[HSE06 hybrid DFT] ORa₂Rb₂S₂ (space group Cm, No. 8): computed E_gap = 2.1 eV
[HSE06 hybrid DFT] Ba₂PbSiZn₂ (space group Amm2, No. 38): computed E_gap = 0.0 eV
[HISS] BiF₆Rh (space group R3̄, No. 148): computed E_gap = 4.9 eV
[HSE06+D3] Al₂Cl₂SSe (space group P1̄, No. 2): computed E_gap = 4.8 eV
[SCAN0] Cd₂K₂S₄Sr (space group C2/m, No. 12): computed E_gap = 3.6 eV
[DFT (PBEsol)] wurtsalt N₂ZnZr, (0001) plane strained biaxially by +3%, remaining dimensions unchanged: computed E_gap = 2.1 eV
[HSE06 hybrid DFT] AgRbSe₂Zn (space group Cmme, No. 67): computed E_gap = 2.5 eV
[GW (G0W0 from r²SCAN)] BaLi₄Sb₄Sr₃ (space group C2/m, No. 12): computed E_gap = 1.7 eV
[HSE06 hybrid DFT] BaS₄Sr₃ (space group P4/mmm, No. 123): computed E_gap = 3.2 eV
[HSE06 hybrid DFT] GeO₄Si (space group Cmmm, No. 65), at p = 16 GPa: computed E_gap = 6.0 eV
[DFT (PBEsol)] GaO₆Sc₃ (space group Cmc2₁, No. 36), at p = 12 GPa: computed E_gap = 4.1 eV
[DFT (PBEsol)] AlIn₂Sc (space group P4/mmm, No. 123): computed E_gap = 0.0 eV
[vdW-DF-cx] Ru₃Si₂Zn (space group P4/mmm, No. 123): computed E_gap = 0.0 eV
[HSE06 hybrid DFT] LaZnSi (space group Pmmm): computed E_gap = 0.0 eV
[HSE06 hybrid DFT] HfTiPd2W2 (space group Imm2), +2.25% uniaxial strain along [010]: computed E_gap = 0.0 eV
[DFT-LDA] C₂Mo₂NNb (space group Amm2, No. 38): computed E_gap = 0.0 eV